Compound & System & Functional & Remark & Decadic logarithm of the 25 °C gas pressure in bars & Decadic logarithm of the 100 °C gas pressure in bars & Decadic logarithm of the 400 °C gas pressure in bars \\
\hline
one argon atom introduced into the amorphous MoN structure & mean over cells, most stable site half filled in equilibrium with ideal Ar gas & DFT-r2SCAN & not checked against measurements; the glass itself settled at a site, which makes this unsure; a most stable site has a host atom moved to another place, and a lower one may have been missed; a site's energy may be too low, if the glass itself settled; a learned potential made the glass & 65.9 & 54.0 & 32.8 \\
one chlorine atom introduced into the amorphous Ta$_{50}$N$_{32}$O$_{18}$ structure & averaged over cells, 50% occupancy of the most stable site in equilibrium with ideal Cl$_{2}$ gas & PBEsol on rescaled r²SCAN geometries & not checked against measurements; a cell of the glass isn't fully settled; a most stable site has a host atom moved to another place, and a lower one may have been missed; a learned potential made the glass & -51.5 & -39.3 & -17.8 \\
one helium atom introduced into the amorphous TaN structure & mean over cells, most stable site half filled in equilibrium with ideal He gas & DFT-r2SCAN & not checked against measurements; a learned potential made the glass & 18.4 & 15.9 & 11.4 \\
one bromine atom introduced into the amorphous Ru$_{50}$Ta$_{50}$ structure & averaged over cells, 50% occupancy of the most stable site in equilibrium with ideal Br$_{2}$ gas & DFT-r2SCAN & not checked against measurements; a site's energy may be too low, if the glass itself settled; a most stable site has a host atom moved to another place, and a lower one may have been missed; a learned potential made the glass & 66.2 & 54.8 & 34.5 \\